- I-42d AgInS2(101) on I-42d CuInSe2(101): r2SCAN+rVV10 with HSE06 band edges VBO (film − the substrate) -0.624 eV, CBO (film − the substrate) 0.0879 eV